Simulation summary

ωB97M-V/SMD//B3LYP-D4 predicts that the breaking of the Si-N bond in a cluster model of SiCN, Si(CH3)(NH2)2-NHSiH3, on reaction with HF in the aqueous phase (3 additional explicit H₂O, etchant at 1 mol L⁻¹, associative reaction path) (remark: this method missed its lab check) has an electronic energy of the sixth intermediate relative to the separated reactants (adduct) of -90.4 kJ/mol, an electronic energy of the seventh transition state relative to the separated reactants (Si-N breaks) of -84.3 kJ/mol and an electronic energy ΔE of the product complex referenced to the free reactants of -137.4 kJ mol⁻¹.